DFT results

r2SCAN predicts that the neutral tantalum vacancy (site 2 of 2) in monoclinic Ta3Nb2C5 in C2/m (30-atom cell, from the pure elements) has a ΔE_f of 3.69 eV.

PBE gives the (11-20) surface of Cs2O in R-3m (8.5 Å film) a surface formation energy of 0.12 J/m².

HSE06@PBE gives a sheet of BiAsSeTe2 in R3m (2 layers) a theoretical minimum direct band gap of 0.779 eV.

PBEsol predicts that tetragonal TiNbC2 in P4/mmm has a lattice parameter along the a axis of 3.097 Å and a unit-cell parameter c of 4.372 Å.

RPBE gives the neutral copper vacancy in hexagonal BaCuP in P6_3/mmc (24-atom cell, from the pure elements) (remark: doubtful: it includes the strain energy of another functional's geometry) a ΔE_f of 0.61 eV.

r2SCAN+D3(BJ) gives monoclinic Zn2ZrTiO6 in C2/m an E_form of -2.69 eV per atom.

PBEsol gives the (111) surface of YB6 in Pm-3m (11.8 Å film) (remark: doubtful: it includes the strain energy of another functional's geometry) a surface formation energy of 1.56 J/m².

PBEsol gives the (11-20) surface of NaNbO3 in R3c (11.0 Å film) a theoretical E_gap of 2.54 eV. Experimentally, bulk NaNbO3 (Pbcm) has a band gap of 3.48 eV.

PET-OMat-S (machine-learned potential) gives the trigonal MgZnO2(11-20) surface in P3m1 (8.2 Å film) a surface formation energy of 1.13 J/m².

PET-OMAD-S+D3(BJ) (machine-learned potential) gives monoclinic In3Se2S in Cm a Hill shear modulus of 18.78 GPa, a VRH Young's modulus of 47.83 GPa and a Poisson's ratio (Hill) of 0.274.

PBEsol gives rhombohedral InAlS3 in R32 an electron effective mass of 0.14 m_0.

PBEsol predicts that a (100) thin film of RhGe (about 9 Å thick, with Si for the outermost Ge) has a work function φ of 4.95 eV.

MACE-MPA-0 (machine-learned potential) gives the rutile GeO2(100) surface (11.2 Å film) a surface formation energy of 0.90 J/m².

MACE-MPA-0 (machine-learned potential) predicts that rhombohedral Y2ScAlO6 in R3 has a mean atomic volume of 11.9 Å³ per atom.

WC gives rock-salt HfN in Fm-3m a DOS within ~0.2 eV of E_F of 0.312 states/eV per atom and a mean Fermi speed of 10.70 10⁵ m/s.

PBEsol predicts that the tetragonal TiTaRuCo(110) surface in P4mm (6.4 Å film) has a work function φ of 4.56 eV.